MnCoP in Pnma by r2SCAN → E_surf for the lowest-energy termination of the most easily formed face 1.47 J m⁻², work function ϕ of the energetically favoured termination of the easiest-to-form crystal face 4.95 eV